At the GGA-PBEsol level, SrCa2LiN [P4/mmm] shows an elastic stiffness coefficient c33 of 66.58 GPa, an elastic stiffness coefficient c44 of 21.99 GPa, a free-carrier plasma energy averaged over all directions of 3.286 eV, an ab-plane unscreened plasma frequency of 3.227 eV, a ħω_p,c of 3.402 eV and a mean ρ_0 × λ over crystal directions of 17.77 10⁻¹⁶ Ω m².
At the GGA-PBEsol level, Y2AlN3 [P-3m1] (on the lattice of Sc2AlN3) shows an elastic stiffness coefficient c33 of 593.8 GPa, an elastic stiffness coefficient c44 of 231.8 GPa, a Poisson's ratio (Voigt–Reuss–Hill average) of 0.292, a polycrystalline longitudinal sound velocity of 9.572 km s⁻¹, a shear sound speed (polycrystalline) of 5.190 km s⁻¹ and a Debye temperature from elastic constants of 794.1 K.